Formula & Space group & System & Functional & Remark & Energy of substitution [eV] \\
\hline
ScBi2FeO6 & R3 & Bi-site Zn (ZnBi) (site 1 of 2), sublattice concentration 1/6 & GGA-PBE & doubtful & 1.30 \\